DFT results

LaBC5 [No. 38] by r²SCAN -> formation energy per atom -0.24 eV per atom